Simulation summary

## Nb₃CrMn₂ in P4/mmm
r²SCAN results
compression modulus: 213 GPa

## CsBePuS₃ in P2₁/m
r2SCAN+rVV10 results
cell volume per atom: 27.6 A^3/atom

## Ca2Ru2C3 in P21/c, 99Ru Mössbauer spectrum
r²SCAN results
isomer shift (IS) at the Ru site relative to Ru metal: 0.12 mm/s
quadrupole coupling eQV_zz at the Ru site: 0.63 mm/s
zz component of the Ru electric-field-gradient tensor in its principal axis system: 8.12 ×10²¹ V/m²
EFG asymmetry parameter η at the Ru site: 0.55

## Ba₅GeBi₂ in Pnma
r2SCAN shifted to the HSE06 gap + SOC results
refractive index in the long-wavelength limit: 3.73
electronic dielectric constant: 13.9
index of refraction at 589 nm: 3.17
optical birefringence (λ → ∞): 0.264
birefringence Δn at 589 nm: 0.509
photon energy at which the direct absorption coefficient reaches 1 μm⁻¹: 0.68 eV

## LaThN₂I in P2₁/m
r2SCAN+rVV10 results
me* (DOS): 1.8 m_e
effective density of states for electrons at T = 300 K: 5.8e+19 cm⁻³
CB1–CB2 separation: 0.00 eV
mh*: 1.6 m_e
valence band DOS mass: 5.8 m_e
300 K effective density of valence-band states NV: 3.5e+20 cm⁻³

## Sc₄Zr₂Ge₃C₃ in C2/c
r²SCAN results
resistivity–mean free path product along the worst axis: 69.7 ×10⁻¹⁶ Ω m²

## Nb₈PdSi₂Sb₄ in I-42m
r²SCAN results
cell volume per atom: 18.3 A^3/atom

## Na2VAs2 in Ibam
r²SCAN results
mean atoms-in-molecules (AIM) basin volume for Na: 10.5 Å^3
mean atoms-in-molecules (AIM) basin volume for V: 12.5 Å^3
mean atoms-in-molecules (AIM) basin volume for As: 43.4 Å^3

## V₂Ru in C2/m
r²SCAN results
plasma energy: 5.44 eV
r.m.s. Fermi speed: 4.65 ×10⁵ m/s
ρλ: 8.19 ×10⁻¹⁶ Ω m²
minimum plasma energy ħω_p: 5.13 eV
largest principal value of ωp: 5.68 eV
electrical resistivity times electron mean free path (ρ·λ) for transport along the best axis: 7.65 ×10⁻¹⁶ Ω m²

## CaLa₂Pd₂ in P4/mbm
r²SCAN results
compression modulus: 55 GPa

## TlMnAuCl₆ in C2
r2SCAN+U+rVV10 results
electron effective mass m*: 2.10 m_e

## CuCrTiS₄ in Ima2
r²SCAN results
net spin moment: 0.00 μ_B/atom

## Fr2Se2 in Immm
r2SCAN+rVV10 results
electron effective mass m*: 0.60 m_e

## SrY₆Te₈ in Fm-3m
r2SCAN+rVV10 results
reflectance dip wavelength: 710 nm
reflectivity at the bottom of the spectral dip: 9 %

## Zr₃Co₈Al in R3m
r²SCAN results
DOS at EF: 0.93 per eV per atom

## La4PdGa in C2/c
r²SCAN results
stiffness matrix element C44: 21.1 GPa
stiffness matrix element C55: 9.8 GPa
stiffness matrix element C66: 14.4 GPa
stiffness matrix element C15: 13.4 GPa
stiffness matrix element C25: 4.4 GPa
stiffness matrix element C35: 8.5 GPa

## SrAgPdF6 in P-31c
r²SCAN results
E_form: -2.27 eV per atom

## ThCr2Si2-type CeNi₂As₂
r²SCAN results
plasma energy: 2.82 eV
r.m.s. Fermi speed: 3.71 ×10⁵ m/s
ρλ: 23.7 ×10⁻¹⁶ Ω m²
minimum plasma energy ħω_p: 2.66 eV
largest principal value of ωp: 3.12 eV
electrical resistivity times electron mean free path (ρ·λ) for transport along the best axis: 19.6 ×10⁻¹⁶ Ω m²

## Na₃ScCr₂O₆ in C2/m
r2SCAN+U results
cell volume per atom: 10.6 A^3/atom

## RbK₂Mn₂F₇ in I4/mmm
HSE06 results
calculated band gap: 5.14 eV

## Mg4ZrN4 in P-1
r²SCAN results
stiffness matrix element C24: -8.0 GPa
stiffness matrix element C25: 3.4 GPa
stiffness matrix element C26: -14.8 GPa
stiffness matrix element C34: 11.5 GPa
stiffness matrix element C35: 11.6 GPa
stiffness matrix element C36: 29.5 GPa

## Ca₃LaNi₈ in R3m
r²SCAN results
compression modulus: 101 GPa

## AgAu₄Zn₁₅ in P4/mmm
r²SCAN results
Fermi-level density of states g(EF) in the presence of SOC: 0.23 per eV per atom

## Nb8Co2PdSb4 in I-42m
r²SCAN results
zz component of the Nb electric-field-gradient tensor in its principal axis system: 6.46 ×10²¹ V/m²
EFG asymmetry parameter η at the Nb site: 0.68
Nb NQCC (absolute value): 50.0 MHz
position of the highest-frequency peak in the niobium NQR spectrum: 8.01 MHz
zz component of the Co electric-field-gradient tensor in its principal axis system: 0.88 ×10²¹ V/m²
EFG asymmetry parameter η at the Co site: 0.72